Computed values

Formula  Case  Theory  Remark  Unsigned change in vacuum-level step relative to the undoped film [eV]
t-ZrO<sub>2</sub> (101) slab in vacuum (P42/nmc, 6 cation layers)  Miller indices referred to the 3.6 × 3.6 × 5.2 Å cell, 2 H<sub>2</sub>O per face, 2 Y_Zr + 1 V_O per 45 Å² surface cell, dopants in the middle layers  r2SCAN+rVV10  not checked against measurements; sensitive to the arrangement of H  0.38